crystal	case	functional	remark	result
InGaZnO$_{4}$ quenched into the amorphous state at 270 K ps⁻¹	O atom (bonded to 2 In, 1 Ga and 1 Zn at 1.90 to 2.25 Å), no defects, quench #8	r2SCAN with semicore states	such values missed their lab check; a learned potential made the glass	nuclear quadrupole coupling constant C_Q of ¹⁷O 3.77 MHz
amorphous multicomponent oxide with In, Ga and Zn cations in a mole ratio of 4:2:3	O atom (bonded to 2 In and 1 Ga; 3.51 Å from the defect) at an O vacancy (charge 0; the missing O was bonded to 2 In and 1 Ga; nearest metals Ga at 1.6 Å, In at 1.8 Å, In at 1.9 Å, In at 3.1 Å and Ga at 3.3 Å)	DFT (r2SCAN)	such values missed their lab check; a learned potential made the glass	nuclear quadrupole coupling constant C_Q of ¹⁷O 4.91 MHz; asymmetry parameter η of the electric field gradient tensor 0.23
amorphous indium-zinc oxide (1:1 In:Zn)	O atom (bonded to 1 In and 3 Zn at 1.91 to 2.18 Å), no defects, quench #3	LAK on r2SCAN geometries	such values missed their lab check; a learned potential made the glass	nuclear quadrupole coupling constant C_Q of ¹⁷O 1.92 MHz
amorphous In-Ga-Zn oxide (In:Ga:Zn = 5:1:3)	O atom (bonded to 2 In and 2 Zn; 3.54 Å from the defect) at an O vacancy holding one H (charge -1; as H on metal; the missing O was bonded to 2 In, 1 Ga and 1 Zn; nearest metals In at 1.8 Å, In at 1.9 Å, In at 2.7 Å, In at 3.3 Å and Ga at 3.6 Å)	HSE06 on r2SCAN geometries	such values missed their lab check; a learned potential made the glass; it may ionize in a larger cell; metals trap two of the electrons, and in HSE06 such forms are almost never as stable as charge +1	nuclear quadrupole coupling constant C_Q of ¹⁷O -2.41 MHz